First-principles data

HSE06-D3(BJ)//r²SCAN+rVV10 gives the reaction Al(hfac)* + Hhfac(g) → Al(hfac)2* + H* (on O) at a top Al atom (originally bonded to 3 O) on bare a-Al₂O₃ (1.11 nm^2 surface supercell) (remark: not checked against measurements; a state may be metastable; crowded by its periodic images; one patch of a glass that a learned potential made) a reaction energy of ligand uptake of -1.87 eV.